Calculated properties

monoclinic NiP2TeO8 (space group P2_1/m) | r2SCAN+U | EFG tensor eigenvalue V_zz for Ni -10.7 ×10²¹ V/m² | electric field gradient asymmetry η at the nickel nucleus 0.03 | abs(C_Q) for Ni 42.0 MHz | frequency of the uppermost Ni NQR line 21.0 MHz | EFG tensor eigenvalue V_zz for Te -39.3 ×10²¹ V/m² | electric field gradient asymmetry η at the tellurium nucleus 0.22